DFT results

[HSE06 at r²SCAN's lattice] zinc-blende ZnSe (space group F-43m), vacancy–aluminum defect pair (v_Zn–Al_Zn), Cs geometry, charge q = -1: Al–Se separation averaged over 4 neighbours of the defect's aluminum atom (64-site supercell, single-k-point sampling) = 2.406 Å